First-principles data

Calculations on the reaction SiH3* → SiH2* + H* (decomposition of an adsorbed fragment; the group's H moves to a surface Si atom that is three or more bonds from its site, and its Si atom bonds to a surface Si atom that is bonded to its site) at the two atoms of one dimer (Si-SiH3 and Si-H) on otherwise clean (2×1)-Si(001) with a lone Ge atom right below the active site (2.36 nm² simulation cell) with RPBE//r²SCAN+rVV10 (remark: r2SCAN+rVV10 missed its lab check on barriers; a bare dimer is flat rather than buckled in some state; a spin crossing wasn't calculated; a structure isn't fully relaxed; the product isn't quite the equation's) yield an activation energy of the reverse reaction starting from an intermediate of 0.41 eV.
With PBEsol ΔSCF on HSE06 geometries, we obtain for a Si atom (bonded to 4 O at 1.61 to 1.66 Å; 0.5 Å into the amorphous La2O3 from the interface) in a stack of a-La<sub>2</sub>O<sub>3</sub>/a-SiO<sub>2</sub> stack (remark: atoms' shifts narrowly missed their lab check; one small model of the interface; the frozen core made Si's shifts 12% too large in test molecules; includes this model's interface dipole) an E<sub>B</sub> − ⟨E<sub>B</sub>⟩ for Si 2p (average taken inside the amorphous SiO<sub>2</sub>) of -1.63 eV, an initial-state ΔBE(Si 2p) vs. mean line in the a-SiO<sub>2</sub> interior of -1.12 eV and a core-hole screening contribution to the Si 2p shift with respect to the average line in the interior of the amorphous SiO<sub>2</sub> of -0.51 eV.
Calculations on an O atom (bonded to 2 In and 2 Zn at 1.89 to 2.19 Å) in amorphous 2:1:1 indium-gallium-zinc oxide (defect-free, melt-quenched sample 4) with HSE06 on r²SCAN geometries (remark: such values missed their lab check; a learned potential made the glass) yield a ¹⁷O NMR quadrupolar coupling parameter C_Q of 1.75 MHz.
Calculations on a Ta<sub>Rh</sub> center in cubic rhodium (space group Fm-3m) with r2SCAN yield a relaxation volume in a 216-site supercell of 3.7 Å3, a nearest defect atom–Rh distance of 2.69 angstrom and a Bader charge of the Ta defect atom of 1.63 e.
Calculations on the reaction AlMe3 → AlMe2* + Me* (AlMe3 = trimethylaluminium) at a full inhibitor layer of acetic acid (bound by AcOH → C2H3O2* + ½ H2; 6.7 per nm²), less one molecule per cell, on bare Cu(111) surface (supercell area 1.48 nm², p<sub>gas</sub> = 10 Pa) with transition-state theory on r²SCAN+rVV10 (remark: not checked against measurements; from a constrained structure, not a true saddle; the inhibitors move aside, over an unknown barrier; the true top may be higher; with estimated vibrations) yield an Arrhenius activation energy of the surface reaction starting from the adsorbed state at 250 °C of 0.84 eV, a log10 of the forward prefactor in s⁻¹ at 250 °C, with the adsorbed state as the initial state of 13.1, a common logarithm of the forward reaction rate coefficient (per second, from the adsorbed state) at 250 °C of 5.0, a common logarithm of the rate coefficient for the reverse process (per second) at 250 °C of -4.2 and a decadic logarithm of the reaction probability per incident molecule at 250 °C of -0.7.
With r²SCAN+rVV10, we obtain for Hf<sub>0.5</sub>Zr<sub>0.5</sub>O<sub>2</sub> in the tetragonal P42/nmc structure with Sc replacing 6.25% of the cations, charge-balanced by vacancies on 1.56% of the O sites (in-plane cell vectors of the polar phase's (111) plane scaled by -1% biaxial strain, own orientation of lowest energy, one special quasi-random Hf<sub>15</sub>Zr<sub>15</sub>Sc<sub>2</sub>O<sub>63</sub> cell) (remark: not checked against measurements) a mean optical dielectric constant of 4.89.
With ωB97X-D3(BJ), we obtain for gaseous BCl2(OPh)⁺ (doublet, cation of: dichloro(phenoxy)borane) a distance from the B centre to the nearest ligand Cl atom of 1.709 angstrom, a max. central atom-ligand distance d(B-Cl) of 1.724 angstrom, a B–O distance of 1.417 angstrom, an angle between two B–Cl bonds of 125 deg, a minimum Cl-B-O angle of 116 deg and a maximum Cl-B-O angle of 119 deg.
With a mean-field microkinetic model on r²SCAN+rVV10//rev-vdW-DF2 (worse than guessing on published processes), we obtain for thermal ALD of Ru on Ru(0001) from RuF5, then B2H6 (doses: 10 Pa for 2 s then 100 Pa for 10 s, with 5 s purges) (remark: this model missed its lab check) a lower bound of the atomic layer deposition temperature window, scanned over 50–400 °C of 150 °C and an upper edge of the ALD window within the scanned range of 50 to 400 °C of 400 °C.
Calculations on gaseous SiMe3(CH2tBu) (name: trimethyl(neopentyl)silane) with ωB97X-D3(BJ) yield a Hirshfeld charge of the silicon atom of 0.38 e, a Hirshfeld fragment charge per coordinated methyl group of -0.10 e and a Hirshfeld charge on the neopentyl ligand of -0.08 e.
With transition-state theory on rev-vdW-DF2//r²SCAN+rVV10, we obtain for the reaction [C2H3O2]* + Hf(NO3)4 → NO3* + [C2H3O2]Hf(NO3)3 at a full inhibitor layer of acetic acid (bound by AcOH + OH* → C2H3O2* + H2O; 3.4 per nm²), less one molecule per cell, on a-SiO<sub>2</sub> with an OH site density of 4.1 sites/nm² (supercell area 1.45 nm², p<sub>gas</sub> = 10 Pa) (remark: not checked against measurements; one patch of a glass that a learned potential made; the slab has a lower form; with estimated vibrations) a common logarithm of the forward reaction rate coefficient (per second, from the adsorbed state) at 250 °C of -7.3.
With optB88-vdW//rev-vdW-DF2, we obtain for the reaction AlH3(N(CH3)3)* → AlH3* + N(CH3)3* on Al-terminated γ-TiAl(110) (remark: the same calculation in rev-vdW-DF2 missed its lab check) a transition-state energy relative to the adsorbed reactant of 0.97 eV and an apparent activation energy relative to the gas-phase reactant of -0.85 eV.
With r²SCAN ΔSCF, we obtain for the (Si<sub>i</sub> + In<sub>Si</sub>) complex in diamond cubic silicon (charge +1, atom: Si with 1 In at 2.49 Å and 9 Si at 2.59 to 3.00 Å, part of the defect) (remark: such values missed their lab check; one k-point can split like atoms by about 0.3 eV; the frozen core may make Si's shifts 10 to 20% too large) a change in silicon 2p binding energy from its perfect-crystal value of 1.07 eV, an initial-state term of ΔE<sub>B</sub>(Si 2p) (defective minus perfect crystal) of 1.22 eV and a final-state contribution to the Si 2p core-level shift relative to the perfect crystal of -0.15 eV.
With DD-PBE0 on HSE06 geometries, we obtain for the (H<sub>i</sub> + N<sub>O</sub>) complex in rutile tin dioxide (charge +1, spin 1/2, about Cs symmetry, nucleus: O with 3 Sn at 2.05 to 2.09 Å, 2.9 Å from the atom with the most spin, mean of 2 alike) (remark: a lower, rearranged state exists) a ¹⁷O isotropic hyperfine coupling constant of -2.37 MHz, a ¹⁷O anisotropic HFCC A<sub>aniso</sub> (A∥ = A<sub>iso</sub> + 2A_aniso) of -2.77 MHz, a quadrupolar coupling constant χ of oxygen-17 of 6.55 MHz and a N↑ − N↓ in the atom's Voronoi cell of 0.013 electrons.
With scalar-relativistic r²SCAN, we obtain for the B + F system (two neutral atoms in free space) (lowest electronic state found, positive when F carries the partial positive charge) a dipole moment μ at an interatomic distance of 0.6 Å of 3.04 D, a dipole moment μ at an interatomic distance of 0.7 Å of 2.93 D, a dipole moment μ at an interatomic distance of 0.8 Å of 2.74 D, a dipole moment μ at an interatomic distance of 0.9 Å of 2.49 D, a dipole moment μ at an interatomic distance of 1 Å of 2.18 D and a dipole moment μ at an interatomic distance of 1.1 Å of 1.81 D.
With r²SCAN on HSE06 geometries, we obtain for C on Al's site next to interstitial O in alpha-Al2O3 (space group R-3c) (charge +2, spin 1/2, about C1 symmetry, nucleus: O with 1 O at 1.40 Å and 1 C at 1.41 Å, part of the defect, 2.08 Å from the atom with the most spin) (remark: in a test radical the isotropic part was over 25% off the all-electron value) a ¹⁷O isotropic hyperfine coupling constant of -155 MHz and a ¹⁷O anisotropic HFCC A<sub>aniso</sub> (A∥ = A<sub>iso</sub> + 2A_aniso) of -17.5 MHz.
With DD-RSH-CAM, we obtain for a Si<sub>In</sub> center in rhombohedral indium gallium zinc oxide (space group R3m) a shortest Si–O bond length, q = +1 of 1.85 angstrom and an off-center distance of the Si dopant, charge state +1 of 0.01 angstrom.